Computed values

Task: estimate the vdW-DF-cx result for AlInPCl [R3m].
Answer: calculated min. direct gap 1.447 eV

Q: What does HSE06@PBE give for a two-dimensional structure of Al6Se5S?
A: The calculated min. direct gap is 2.721 eV.

Task: estimate the rev-vdW-DF2 result for tin difluoride (SnF2) [P41212] (biaxially strained by -1% in the (110) plane).
Answer: calculated min. direct gap 3.820 eV

Task: estimate the vdW-DF-C09 result for NbTa3N4O4 [Cm] (biaxially strained by +1% in the (001) plane).
Answer: calculated min. direct gap 2.143 eV